tetragonal NiFe2W (P4/mmm), 5 GPa by PBEsol → theoretical band-gap energy 0.00 eV
HgZn2SeTe2 (Imm2) by r²SCAN → theoretical band-gap energy 0.78 eV